Calculated properties

trigonal Pt₉Al₂Ga (P3̄m1) | AM05 | formation energy -0.6 eV/atom
Ti₂AlN MAX phase, +1% biaxial strain parallel to (0001), zero out-of-plane strain | HSE06 | density of states within about 0.2 eV of the Fermi level 0.360 states/eV per atom | energy relative to the unstrained cell 3.285 meV/atom | mean in-plane stress, positive in tension 4.041 GPa